Mg3Zr4 (No. 176), neutral vacant Zr site (Va_Zr) (next to 3 Mg and 9 Zr), 28-atom supercell by optB88-vdW -> density of states within about 0.4 eV of the Fermi level 0.973 states/eV per atom
TiWRu3Co3 (No. 99) by DFT-HSE06 -> density of states within about 0.4 eV of the Fermi level 0.671 states/eV per atom
WMo2Ge3Si3 (No. 8), Mn on the Mo site (Mn_Mo) (next to 6 Ge and 4 Si), site fraction 1/6 by MS-PBEl -> density of states within about 0.4 eV of the Fermi level 0.189 states/eV per atom, spin polarisation near the Fermi level 19.19 %, net spin moment of the cell 1.153 μB, largest spin moment on one atom 1.427 μB
Au4Ag (No. 12) by HSEsol -> density of states within about 0.4 eV of the Fermi level 0.227 states/eV per atom
Au2In (No. 36), Ge on the In site (Ge_In), site fraction 1/12 by EV93 -> density of states within about 0.4 eV of the Fermi level 0.264 states/eV per atom
Zr4SnS8 (No. 166), Ta on the Zr site (Ta_Zr) (site 1 of 2), site fraction 1/8 by r2SCAN+SOC -> density of states within about 0.4 eV of the Fermi level 0.407 states/eV per atom
ZrRuCo2B (No. 123), neutral vacant Co site (Va_Co), 30-atom supercell by DFT-PBEsol -> density of states within about 0.4 eV of the Fermi level 0.585 states/eV per atom, spin polarisation near the Fermi level -14.87 %, net spin moment of the cell 3.463 μB, largest spin moment on one atom 0.471 μB
YNiCu (No. 51), neutral vacant Ni site (Va_Ni), 24-atom supercell by DFT-PBEsol -> density of states within about 0.4 eV of the Fermi level 0.659 states/eV per atom
Hf3NbCN2 (No. 44), neutral vacant C site (Va_C), 35-atom supercell by DFT-PBEsol -> density of states within about 0.4 eV of the Fermi level 0.456 states/eV per atom
Si4C (I41/amd) by DFT-HSE06 -> density of states within about 0.4 eV of the Fermi level 0.047 states/eV per atom
Ba2IrO6 (No. 186) by DFT-PBEsol -> density of states within about 0.4 eV of the Fermi level 0.580 states/eV per atom
Mg2Sc3Hf (No. 123), Cu on the Mg site (Cu_Mg), site fraction 1/8 by DFT-PBEsol -> density of states within about 0.4 eV of the Fermi level 1.112 states/eV per atom
Ti8C3P2N3 (No. 164), As on the P site (As_P), 12.5% As-doped by DFT-HSE06 -> density of states within about 0.4 eV of the Fermi level 0.243 states/eV per atom
ordered Ta0.5Nb0.5N (No. 164), neutral vacant Nb site (Va_Nb), 36-atom supercell by vdW-DF3-opt1 -> density of states within about 0.4 eV of the Fermi level 0.337 states/eV per atom
Sc4SnN2S (No. 187), neutral vacant N site (Va_N), 32-atom supercell by BEEF-vdW -> density of states within about 0.4 eV of the Fermi level 0.434 states/eV per atom
Ta2W3S5Se5 (No. 8), P on the Se site (P_Se) (site 1 of 5), site fraction 1/15 by optB86b-vdW -> density of states within about 0.4 eV of the Fermi level 0.335 states/eV per atom
Ag3Al (No. 15), neutral Al-on-Ag antisite (Al_Ag) (next to 9 Ag and 3 Al), 32-atom supercell by DFT-HSE06 -> density of states within about 0.4 eV of the Fermi level 0.229 states/eV per atom
Zr2CrTi2Mn (No. 63) by DFT-r2SCAN -> density of states within about 0.4 eV of the Fermi level 1.022 states/eV per atom
Ag2HgSnSe2Te2 (No. 42) by r2SCAN+rVV10 (remark: doubtful: the average over energy may be far from the value at the Fermi level itself, and can even change the other way) -> density of states within about 0.4 eV of the Fermi level 0.124 states/eV per atom
Zr4NbC5 (No. 139), W on the Zr site (W_Zr) (site 2 of 2), 5% W-doped by r2SCAN+rVV10 -> density of states within about 0.4 eV of the Fermi level 0.227 states/eV per atom
BaCaLa2Rh (P4/mmm), neutral O interstitial, 30-atom cell by DFT-PBEsol -> density of states within about 0.4 eV of the Fermi level 1.098 states/eV per atom
MgPtCu4 (F-43m) by DFT-HSE06 -> density of states within about 0.4 eV of the Fermi level 0.272 states/eV per atom
SiBi3O7 (No. 20) by MVS -> density of states within about 0.4 eV of the Fermi level 0.255 states/eV per atom
SrGaBi (Pnma), neutral Ga-on-Bi antisite, 24-atom cell by DFT-HSE06 -> density of states within about 0.4 eV of the Fermi level 0.211 states/eV per atom